Calculated properties

[r2SCAN] SmK₃Si₂O₇ (P6₃/mcm): electron density-of-states effective mass = 0.58 m0, effective conduction band density of states (300 K) = 1.1e+19 per cm³, energy distance from the lowest conduction band to the next = 0.50 eV, effective mass of a hole (m*h) = 2.4 m0, hole DOS effective mass = 2.7 m0, effective density of states at the valence band edge at 300 K = 1.1e+20 per cm³
[r2SCAN+rVV10] AuRb₄H₂F (P2/m): atomic volume = 28.6 A^3/atom
[HSE06] Sr₃CeTh₂P₆ (strontium cerium thorium phosphide) (C2/m): computed minimum vertical gap between the valence and conduction bands = 1.28 eV, computed band gap with SOC = 0.95 eV, computed minimum direct band gap with spin-orbit coupling = 1.18 eV
[r2SCAN] V2WAl (P4/mmm): average Bader charge of V = 0.54 e, average Bader charge of W = -1.35 e, average Bader charge of Al = 0.27 e
[r2SCAN] NH4ZnBP2O8 (P-1): occupation n_2p per N atom = 4.2, occupied N 2p band centre relative to the VBM = -6.85 eV, occupation n_1s per H atom = 0.4, occupied H 1s band centre relative to the VBM = -6.95 eV, occupation n_3d per Zn atom = 9.9, occupied Zn 3d band centre relative to the VBM = -3.56 eV
[r2SCAN] intermetallic Ca₃Au₄ (R3̄): spectral extent of optical hyperbolicity = 0.00 eV, mean interband ε″ (800–2500 nm) = 31
[r2SCAN+rVV10] NpH3F9 (Cc), 237Np Mössbauer spectrum: isomeric shift of Np referred to NpAl₂ = -66 mm/s
[r2SCAN] intermetallic Ag₂GaSn (P2₁/m): N(EF) including spin-orbit coupling = 0.30 per eV per atom